DFT results

| Compound | System | Theory | Remark | Transition level above valence band of 4H-SiC (+2/+1) [eV] | Transition level below conduction band of 4H-SiC (+2/+1) [eV] | Transition level above valence band of amorphous SiO2 (+2/+1) [eV] | Transition level below conduction band of amorphous SiO2 (+2/+1) [eV] |
|---|---|---|---|---|---|---|---|
| interstitial C near the interface of SiO2 on 4H-SiC(11-20) | 0.9 Å into the amorphous SiO2 from interface 1, bonded to 1 C + 2 Si at charge +2, bonded to 1 C + 2 Si at charge -2 | HSE06 | one site in one model; its depth differs with its charge; this method missed its lab check | 0.15 | 2.98 | 2.54 | 4.93 |